First-principles data

## aminated monoclinic HfO2(001), with 3.8 bridging NH2 and 3.8 bridging OH per nm², N atom (in C8H25N4Sn; bonded to 2 C and Sn, and to Hf of the surface) of reacted Sn(NMe2)4 (turned into C8H25N4Sn (with H from the slab, on Hf and N)), coverage 0.95 per nm²
r2SCAN on r2SCAN+rVV10 geometries results
remark: the surface is metastable, as it has a lower form; other products may be lower
Bader charge of N (ground state): -1.21 e
Bader charge of N (with the core hole, counting its charge): -1.18 e
adsorbate's gain of Bader electrons with the core hole (which overstates the charge transfer): 0.19

## monoclinic ZrO₂, Cᵢ center, M_tot = 1 μ_B at q = -3, M_tot = 0 μ_B at q = -4, metastable state at q = -4
r2SCAN results
remark: one charge is never the lowest (negative U); the same atoms are lower as another defect; the host also self-traps holes; such barriers missed their lab check, and real ones can be far lower
Marcus capture barrier (hole capture at charge -4): 1.16 eV

## a CuInP2S6-type monolayer of CuInP2Se6, at +2% biaxial strain, in a form with no polar shift, on the polar form's lattice
r2SCAN+rVV10 results
remark: not checked against measurements
energy relative to the polar form: 173.28 meV per 10-atom cell

## 6-layer WS₂ multilayer stacked AbA BcB CaC AbA BcB AbA from the bottom up, atomic planes listed from the bottom, A/B/C for anions and a/b/c for cations
HSE06 on r2SCAN+rVV10 geometries results
remark: not checked against measurements
share of the conduction band minimum on layer 5 from the bottom: 0.00 %
share of the conduction band minimum on layer 6 from the bottom: 0.00 %

## substrate-free HfO₂ film 6 cation layers thick, cut parallel to the (001) plane of the monoclinic P21/c crystal, 2×1, no adsorbates, 1 Be_Hf + 1 V_O / 53 Å², dopants mid-film
r2SCAN+rVV10 results
remark: not checked against measurements; the doped film is only metastable
mean change on doping in the bond vectors of cation layer 1 (counted from the surface, mean of both faces): 0.09 Å
mean change on doping in the bond vectors of cation layer 2 (counted from the surface, mean of both faces): 0.20 Å
mean change on doping in the bond vectors of cation layer 3 (counted from the surface, mean of both faces): 0.29 Å

## cubic BN, Bᵢ center, M_tot = 0 μ_B at q = +1, M_tot = 1 μ_B at q = 0, metastable state at q = 0
HSE06 results
mass-weighted displacement ΔQ between the charge states (+1/0): 0.82 amu^½ Å
largest displacement of an atom between the charge states (+1/0): 0.18 Å

## amorphous In-Ga-Zn oxide (In:Ga:Zn = 3:2:1), O atom (bonded to 2 In, 1 Ga and 1 Zn; to 1 In, 1 Ga and 1 Zn without the defect; 3.34 Å from the defect) at an O vacancy (charge +2; the missing O was bonded to 1 In and 2 Ga; nearest metals Ga at 1.7 Å, In at 2.3 Å, Ga at 2.9 Å, Ga at 3.0 Å and In at 3.5 Å)
HSE06 on r2SCAN geometries results
remark: such values missed their lab check; a learned potential made the glass
quadrupole coupling C_Q of ¹⁷O: 2.81 MHz

## interstitial C near the interface of SiO₂ on the polar faces of 4H-SiC, 4.5 Å inside the a-SiO₂ layer, measured from interface 2 with the C-face (0001̄) of 4H-SiC, charge +2: bonded to 1 O + 1 Si, charge -2: bonded to 1 O + 2 Si
r2SCAN results
remark: one site in one model; includes a wider rearrangement of the stack; its rebonding leaves an atom further out short of a bond; involves a charge that breaks a bond of the interface's own; not converged with the cell's size; the same calculation in HSE06 missed its lab check
effective correlation energy U (charge 0): 2.24 eV
effective correlation energy U (charge -1): 0.88 eV

## LaCl₃ (101̄0), ligand transfer Cl* + Zn(C2H5)2 → C2H5* + ZnCl(C2H5), which hands C2H5 to a top La atom (originally bonded to 8 Cl), 1.96 nm² supercell
RPBE//r2SCAN+rVV10 results
remark: not checked against measurements
adsorption energy before reaction (negative if bound): 0.40 eV
reaction energy (from the separated reactants to the separated products): 1.17 eV
reaction energy (from the separated reactants to the adsorbed products, before desorption): 1.36 eV
desorption energy of the gaseous product: -0.19 eV

## SiO₂/Si₃N₄ interface, added P atom (bonded to 3 N at 1.70 to 1.76 Å; 2.1 Å into the amorphous Si3N4 from the interface) at a Si dangling bond (backed by three N) with P in place of the Si (charge 0; 2.1 Å into the amorphous Si3N4 from the interface) in a stack
HSE06 results
remark: one small model of the interface
intrinsic-atomic-orbital (IAO) charge of P (ground state): 0.99 e

## reaction of Ru(CH₃CH(CH₂)CH₃)Cl₃* with H* to form RuCl₃* and CH₃CH(CH₃)CH₃* on Al/Ru-terminated RuAl(110)
harmonic transition-state theory on r2SCAN+rVV10//rev-vdW-DF2 results
remark: the same calculation in rev-vdW-DF2 missed its lab check on barriers; the slab's lower magnetic state isn't used
log10 of the forward rate constant in s⁻¹ (200 °C, per site at unit coverages): 1.3
log10 of the forward rate constant in s⁻¹ (300 °C, per site at unit coverages): 3.5
log10 of the forward rate constant in s⁻¹ (400 °C, per site at unit coverages): 5.0
log10 of the backward rate constant in s⁻¹ (300 °C, per site at unit coverages): 9.0

## amorphous Ga₂O₃ (a-Ga₂O₃), Ga atom (bonded to 5 O; 3.69 Å from the defect) at an O vacancy holding one H (charge -1; as H on metal; the missing O was bonded to 3 Ga; nearest metals Ga at 1.4 Å, Ga at 1.7 Å, Ga at 2.1 Å, Ga at 3.1 Å and Ga at 3.5 Å)
r2SCAN results
remark: not checked against measurements; a learned potential made the glass; metals trap two of the electrons; without the cell's charged background, about 0.2 eV higher per unit of positive charge; with the core hole its sign may differ
initial-state Ga 1s binding-energy shift (relative to its element's mean in the defect-free film): -0.16 eV
initial-state Ga 1s binding-energy shift (relative to the same atom without the defect): -0.06 eV

## amorphous 10:1:1 indium-gallium-zinc oxide, O atom (bonded to 4 In at 2.09 to 2.27 Å), sample 7, generated by quenching, no defect introduced
r2SCAN results
remark: such values missed their lab check; a learned potential made the glass
quadrupole coupling C_Q of ¹⁷O: 2.58 MHz
field-gradient asymmetry η: 0.56

## W replacing Ni at the Σ9 (221) symmetric tilt boundary about [11̄0] in CsCl-type NiAl, preferred segregation site, areal solute density 1/0.74 nm⁻²
r2SCAN results
shortest W-Ni distance from the solute: 2.53 Å
shortest W-Al distance from the solute: 2.57 Å
Bader charge of the W solute: -2.56 e
Hirshfeld magnetic moment of the W solute: 0.00 μB
Voronoi volume of the W solute: 13.0 Å³

## Ga-Zn-O in the amorphous phase (Ga:Zn at. ratio 1:2), Zn atom (bonded to 4 O; 2.53 Å from the defect) at interstitial H (charge +1; as a hydroxyl; nearest metals Zn at 2.3 Å, Zn at 2.4 Å, Ga at 2.5 Å, Zn at 2.5 Å and Zn at 2.5 Å)
r2SCAN results
remark: such values missed their lab check; a learned potential made the glass
quadrupole coupling C_Q of ⁶⁷Zn: 23.8 MHz
field-gradient asymmetry η: 0.52

## initially bare anatase TiO₂(101) surface at an adsorbed HCl coverage of 7.8 nm⁻², 1.16 nm² supercell
r2SCAN+rVV10 results
remark: a rebuilt layer, which a real surface needn't reach
mean Bader charge (added Cl bonded to 1 Ti): -0.57 e
mean Cl-Ti bond length (added Cl bonded to 1 Ti): 2.284 Å